WC gives Au8Ag2InSn (C2/m) (remark: doubtful: it includes the strain energy of another functional's geometry) an energy relative to the composition-weighted average of Au4AgIn and Au4AgSn in their C2/m forms of 0.165 meV per atom.